Simulation summary

AsOBr in P2_1 by HSE06 hybrid DFT -> calculated band gap E_g 2.82 eV
LaTcN3 in Pm-3m by r2SCAN+rVV10 (remark: the magnetic order is undecided) -> magnetic moment 0.00 μB per atom
NaAlSi in P4/nmm by r2SCAN meta-GGA -> formation enthalpy -0.15 eV/atom
MgZr2RuH4 in P4/mmm by DFT (PBEsol) -> V/N 10.7 Å³/atom
WB2 in Pmmn by r2SCAN meta-GGA -> ρ_calc 11.92 g/cm³, E_compound − E_competing phases 14 meV atom⁻¹, Fermi-level density of states 0.13 per eV per atom; vs measured: WB2 (hexagonal): density 12.75 g/cm³
GeTeSe in I2_12_12_1 by r2SCAN+rVV10 -> magnetic moment 0.00 μB per atom
RbBa3S4 in Pm-3m by r2SCAN meta-GGA -> ρ_calc 3.85 g/cm³, E_compound − E_competing phases 171 meV atom⁻¹, cohesive energy E_c 4.26 eV/atom, Fermi-level density of states 0.88 per eV per atom
LiSrSb in Pnma by HSE06+D3 -> magnetic moment 0.00 μB per atom
Cs3BaSbTe in P-6m2, element: Ba by r2SCAN+rVV10, harmonic -> min. optical phonon freq. at Γ (DFT-r2SCAN, neg. if imag.) -19 cm⁻¹, highest Γ-point phonon frequency without LO-TO splitting (r2SCAN) 108 cm⁻¹, r2SCAN minimum phonon frequency ω_min over cell-doubling modes (< 0 if imaginary) -26 cm⁻¹, frequency of the most unstable phonon mode from r2SCAN (negative, or 0 if all modes are stable) -26 cm⁻¹, highest phonon frequency calculated with r2SCAN 124 cm⁻¹
LuBi2O4Cl in P4/mmm by r2SCAN meta-GGA -> Fröhlich polaron coupling constant α_e of conduction-band electrons 1.43, electron Fröhlich polaron binding energy E_pol 69.0 meV, average LO phonon energy 48 meV, ε_∞ (polaron model input) 5.11, total (electronic + ionic) dielectric constant used for polaron modeling 23.2
PdNb2Se6 in C2/m by r2SCAN+rVV10 -> ρ_calc 6.36 g/cm³, E_compound − E_competing phases -4 meV atom⁻¹, cohesive energy E_c 4.61 eV/atom, Fermi-level density of states 0.17 per eV per atom
K4BaP2Se in I4/mcm by r2SCAN with spin-orbit coupling -> r2SCAN+SOC band gap 0.52 eV